Computed values

* BaTiRhP2 in I-4m2, (100) surface, 7.9 Å film: r2SCAN electron work function 3.55 eV
* Ba₂Pt₃, slab cut parallel to the (110) plane, about 7 Å thick, with Ni for the outermost Pt: rev-vdW-DF2 electron work function 2.96 eV